Calculated properties

| crystal | space group | system | functional | remark | result |
|---|---|---|---|---|---|
| elemental rhodium | R-3m, no. 166 | (0001) surface, 4.4 Å thick | rev-vdW-DF2 | doubtful: it includes the strain energy of another functional's geometry | surface energy 2.35 J/m² |
| TaTi2HfN4 | Pmm2, no. 25 | neutral vacancy on the Hf sublattice (V_Hf), 32-site supercell | r2SCAN | - | density of states within about 0.4 eV of the Fermi level 0.311 states/eV per atom |